DFT results

* BN in F-43m, Mg on B's site next to a vacancy of N, charge +1, spin 1/2, about C3v symmetry, nucleus: B with 4 N at 1.55 to 1.57 Å, 2.56 Å from the atom with the most spin, mean of 3 alike: r²SCAN on HSE06 geometries (remark: in a test radical the isotropic part was over 25% off the all-electron value) a_iso(¹¹B) 2.74 MHz, b(¹¹B) (A∥ = a + 2b) 0.75 MHz
* N diffusion along the Σ3 (111)[1-10] symmetric tilt grain boundary in fcc Ir: DFT-r2SCAN (remark: this method missed its lab check) energy of the segregated solute minus that at its most stable site in bulk Ir -0.08 eV
* diffusion of the pair of substitutional Fe and a vacancy on Ti sites along the Σ3 (112)[1-10] symmetric tilt grain boundary in rock-salt TiN: DFT-r2SCAN (remark: not checked against measurements) defect segregation energy with respect to bulk TiN (negative = bound) -1.41 eV
* bare W(110), gain peak (mostly the antisymmetric C-H stretch of CH3 bonded to C) in the infrared difference spectrum (after less before, reacting groups only, field normal to the surface, 20 cm-1 line width) of the step EtSH → SEt* + H* (EtSH dissociates at a bond to H), 1.1 nm² cell: r²SCAN+rVV10 (remark: not checked against measurements; the product may have lower forms) integrated absorption intensity A gained per cell, as for one IR line of equal height 6.2 km/mol
* free-standing Hf0.5Zr0.5O2 slab (parent phase: polar orthorhombic Pca21, orientation: (011), cation layers: 8), polar axis c, Hf and Zr in alternate planes, with 1 × (O replaced by N on the positive face and H⁺ added on the negative face) per 37 Å² cell: HSE06 on r²SCAN+rVV10 geometries (remark: not checked against measurements; the bare film is only metastable) energy change ΔE on adding charges to the faces of the bare film by uptake of NH3 and loss of H2O (per pair, negative when favoured) 0.484 eV
* amorphous oxide of In and Ga in the atomic ratio 1:1, O atom (bonded to 2 In and 1 Ga at 1.87 to 2.13 Å), defect-free, melt-quenched sample 7: HSE06 on r²SCAN geometries (remark: such values missed their lab check; a learned potential made the glass) oxygen-17 quadrupolar coupling C_Q 4.56 MHz
* stibnite antimony(III) sulfide, Ti interstitial: r²SCAN+rVV10 with HSE06 band edges (remark: a lower state may be missing; less sure for a partly filled d or f shell; a charge may not be stable; the guest may have taken a host atom's site) transition level (0/−2) above Ev 1.55 eV, transition level (0/−2) below Ec 0.28 eV
* quartz-type germanium oxide, Zr interstitial, minimum-energy geometry along the jump path: DFT-r2SCAN (remark: not checked against measurements) lowest principal elastic dipole moment at charge +2 and EF = Ev (positive sign: defect expands the lattice) 2.0 eV, elastic dipole P_mid (intermediate eigenvalue, positive for outward expansion of the crystal), charge +2, EF = VBM 4.9 eV, maximum principal elastic dipole, charge +2, EF − E_VBM = 0 (positive for expansion) 11.7 eV